Calculated properties

With DFT (r2SCAN), we obtain for the (01-1) surface of Ag2CdZn3Ga2S8 (space group P1) a γ_surf of 0.37 J m⁻².
Calculations on the SrSc₂O₂(103) surface (space group I4/mmm, #139) with DFT (PBEsol) yield a γ_surf of 0.68 J m⁻².
Calculations on the BaErAl₃SiO₃N₄(0001) surface (space group P6₃mc, #186) with DFT (r2SCAN) (remark: may be polar) yield a γ_surf of 2.34 J m⁻².
With r2SCAN+U, we obtain for the La₂CoGaO₆(011̄8) surface (space group R3̄, #148) (no spin) a γ_surf of 1.66 J m⁻².
Calculations on the Ba₂Mn₂Bi₂O(0001) surface (space group P6₃/mmc, #194) with r2SCAN+rVV10 yield a γ_surf of 0.86 J m⁻².
With r2SCAN+rVV10, we obtain for the CsZn₄P₃(103) surface (space group P4/mmm, #123) a γ_surf of 0.53 J m⁻².
With DFT (r2SCAN), we obtain for the Hf₂AuAl₃(011̄2) surface (space group R3̄m, #166) a γ_surf of 1.95 J m⁻².
Calculations on the Tl₂PbZrSe₄(100) surface (space group C2/c, #15) with DFT (r2SCAN) yield a γ_surf of 0.19 J m⁻².